First-principles data

Crystal & Symmetry & Case & Method & Remark & Result \\
\hline
W (110), bare & - & reaction PhPO3H2 → C6H6O3P* + H* (by O-H scission; PhPO3H2 = phenylphosphonic acid), 1.13 nm² slab cell, gas phase at 10 Pa & transition-state theory on r2SCAN+rVV10 & this method missed its lab check on sticking probabilities & log10 of the net rate per site in s⁻¹, ignoring competing reactions (150 °C) 4.3; log10 of the net rate per site in s⁻¹, ignoring competing reactions (250 °C) 4.3; log10 of the net rate per site in s⁻¹, ignoring competing reactions (350 °C) 4.2; log10 of the net rate per site in s⁻¹, ignoring competing reactions (450 °C) 4.2 \\
cubic BN (boron nitride) & #216 & intrinsic SF on (111), 3% out-of-plane compression, with work against the resulting constant stress counted in the energy & PBEsol on r2SCAN geometries & not checked against measurements & fault energy 312 mJ/m² \\
non-polar orthorhombic (Pbcn) HfO2 with Ce on 12.5% of the cation sites, with the dopants filling adjacent cation planes in turn, normal to the polar phase's b axis & - & σ = 0, Hf28Ce4O64 supercell & HSE06 on r2SCAN+rVV10 geometries & not checked against measurements & highest filled level relative to the polar Pca21 phase's (aligned at the anions) -0.29 eV; lowest empty level relative to the polar Pca21 phase's (aligned at the anions) -0.30 eV \\
V_O filled by one H in amorphous In-Ga-O, In:Ga = 1:5 & - & EF − E_CBM = 0, vs. ½O2 and ½H2 & HISS & a learned potential made the glass; not checked against measurements; some of its traps are shallow in r2SCAN, and may ionise in a larger cell & standard deviation over sites of the formation energy (charge -1) 0.43 eV \\
gaseous 1-dimethylamino-2-methyl-2-propanol (Hdmamp) & - & C atom (bonded to 2 H, N and C), isolated gas-phase molecule & r2SCAN ΔSCF on r2SCAN+rVV10 geometries & - & core-level C 1s binding energy (from the vacuum level, calibrated to one measured line) 291.03 eV; core-level C 1s binding-energy shift (relative to C bonded to 4 H in gaseous CH4) 0.19 eV; initial-state part of the C 1s shift (relative to C bonded to 4 H in gaseous CH4) 1.19 eV; final-state (screening) part of the C 1s shift (relative to C bonded to 4 H in gaseous CH4) -1.00 eV \\
WCl5 on unpassivated amorphous InGaZnO4 & - & molecular adsorption, coverage 0.86 nm⁻² & r2SCAN+rVV10 & not checked against measurements; partly dissociated, with a bond stretched by over 18%; one small patch, and a learned potential made the glass; a bond of the surface opens & adsorption energy (negative if bound) -3.96 eV \\
NbCl5/α-Al2O3(0001) (clean surface) & - & coverage 0.73 per nm², reacted: split into NbCl4 (on Al and O) and Cl (on Al), 1 Nb-Cl bond opened & r2SCAN+rVV10 & not checked against measurements; other products may be lower & reactive adsorption energy from the gas (negative if exothermic) -3.52 eV \\
trisilylamine adsorbed on hydroxylated wurtzite ZnO(10-10), with 3.0 terminal OH, 3.0 bridging OH and 3.0 H2O per nm² & - & molecular adsorption, coverage 0.75 nm⁻² & r2SCAN+rVV10 & at best metastable, as a reacted form is lower in r2SCAN+rVV10 & deformation energy of the surface 0.02 eV; deformation energy of the adsorbate 0.04 eV; interaction energy of the deformed adsorbate and surface -0.68 eV; nonlocal dispersion term of the adsorption energy -0.38 eV \\
Si3N4 on Si(001) & - & Si atom (bonded to 2 N at 1.65 to 1.77 Å and 2 Si at 2.38 to 2.40 Å; 1.6 Å from the defect's centre; 1.0 Å into the Si from the interface) at an N dangling bond (backed by two Si) (charge -1; 0.3 Å into the amorphous Si3N4 from the interface) in a stack & PBEsol ΔSCF on HSE06 geometries & atoms' shifts narrowly missed their lab check; one small model of the interface; the frozen core made Si's shifts 12% too large in test molecules & core-level Si 2p binding-energy shift (relative to the same atom without the defect) -0.91 eV; initial-state part of the Si 2p shift (relative to the same atom without the defect) -0.94 eV; final-state (screening) part of the Si 2p shift (relative to the same atom without the defect) 0.03 eV \\
amorphous Ga-Zn oxide (Ga:Zn = 1:1) & - & O atom (neighbours Ga at 1.84 Å (which has 3 O), Ga at 1.87 Å (4 O), Zn at 2.09 Å (5 O); 2.57 Å from the defect) at an O vacancy (charge +1; the missing O was bonded to 2 Ga and 2 Zn; nearest metals Zn at 1.9 Å, Ga at 2.0 Å, Ga at 2.5 Å, Zn at 2.6 Å and Zn at 3.1 Å) & HSE06 on r2SCAN geometries & not checked against measurements; a learned potential made the glass; this form is never the stable one in HSE06 & isotropic ¹⁷O hyperfine coupling -58.1 MHz; principal ¹⁷O hyperfine value (smallest in size) -50.2 MHz; principal ¹⁷O hyperfine value (middle in size) -50.8 MHz; principal ¹⁷O hyperfine value (largest in size) -73.4 MHz \\
an SnS-type monolayer of SnTe & - & at -2% strain along the zigzag axis with the other axis held, relaxed from a polar start & HSE06 on r2SCAN+rVV10 geometries & not checked against measurements & valence band maximum relative to the vacuum above (at 0.80 of the way from Γ to X) -4.077 eV; conduction band minimum relative to the vacuum above (at 0.83 of the way from Γ to Y) -3.285 eV \\
FeF6³⁻ (aq) & - & total spin 5/2 in an octahedral environment & B3LYP-D4/C-PCM with no outer waters & - & bond length from Fe to F 1.981 Å \\